DFT results

[PBE+D3(BJ)] MgSbSe3 (R-3): mean electron effective mass = 0.50 electron masses
[PBE] tetragonal InAlSb2 (P-4m2), -1% uniaxial deformation along [100]: mean electron effective mass = 0.03 electron masses
[rev-vdW-DF2] GeSnO2 (P4/nmm): mean electron effective mass = 0.29 electron masses
[LDA] defect chalcopyrite ZnGa2Se4 (I-4), under biaxial strain of +2% in the (001) plane: mean electron effective mass = 0.12 electron masses
[revPBE+D3] Ag2CO3 (P-1), on the lattice of Na2CO3: mean electron effective mass = 0.54 electron masses
[LAK] monoclinic Y2Sc2InN5 (Cm) (remark: doubtful): mean electron effective mass = 0.49 electron masses
[PBE] orthorhombic HfSnSi2O8 (Immm): mean electron effective mass = 0.32 electron masses
[r²SCAN+D3(BJ)] wurtzite AlN, under biaxial strain of -0.8% in the (10-10) plane: mean electron effective mass = 0.32 electron masses
[PBE+D3(BJ)] monoclinic AuGaCl4 (C2/m): mean electron effective mass = 0.44 electron masses
[optB86b-vdW] trigonal Cu2GaAlO4 (P-3m1): mean electron effective mass = 0.55 electron masses
[PBEsol] orthorhombic NaZnF3 (Pnma): mean electron effective mass = 0.48 electron masses
[PBE] orthorhombic Al4SbAs3 (Amm2): mean electron effective mass = 0.11 electron masses
[PBE] monoclinic Ga4AlAsPSb3 (Cm), -3% uniaxial deformation along [001] (remark: doubtful): mean electron effective mass = 0.04 electron masses
[PBEsol] chalcopyrite CuBSe2 (I-42d): mean electron effective mass = 0.42 electron masses
[PBE] orthorhombic Pb2ZrTiO6 (Imm2): mean electron effective mass = 0.93 electron masses
[PBEsol] tetragonal RbTlO (P4/nmm) (remark: doubtful): mean electron effective mass = 0.67 electron masses
[PBEsol] trigonal PbHgS2 (P3m1), lattice parameters set to PbCdS2 values: mean electron effective mass = 0.19 electron masses
[r²SCAN] rhombohedral Zr4HfO10 (R-3m): mean electron effective mass = 0.91 electron masses
[revPBE] monoclinic Ga5AlP6 (Cm): mean electron effective mass = 0.18 electron masses
[PBE] α-PbO2-type GeO2: mean electron effective mass = 0.19 electron masses
[PBEsol] monoclinic Zn4SnSiO8 (C2/m), lattice parameters set to Cd4SnSiO8 values: mean electron effective mass = 0.18 electron masses
[WC] rhombohedral YGaN2 (R-3m): mean electron effective mass = 0.41 electron masses
[PBEsol] hexagonal ZrSiC2 (P6_3mc): mean electron effective mass = 0.46 electron masses
[PBE+D3(BJ)] monoclinic W2Mo2SSe7 (Cm), under biaxial strain of -1.5% in the (100) plane (remark: doubtful): mean electron effective mass = 0.45 electron masses